Computed values

C5Ni2U4 (space group Pmmm) by r²SCAN -> largest atomic moment 1.66 μB, magnetisation 0.00 T, size of the spin polarisation at Fermi level 0.00 %
CoTcTi2 (space group Fm-3m) by r²SCAN -> largest atomic moment 1.00 μB, magnetisation 0.00 T, size of the spin polarisation at Fermi level 0.00 %, lead of parallel spins over the best other order -27 meV per magnetic atom
laihunite (Fe3O8Si2) by r²SCAN -> largest atomic moment 3.79 μB, magnetisation 0.00 T, lead of parallel spins over the best other order -83 meV per magnetic atom
6H-Ba3Cr2MoO9 by r²SCAN -> largest atomic moment 2.22 μB, magnetisation 0.00 T, lead of parallel spins over the best other order -99 meV per magnetic atom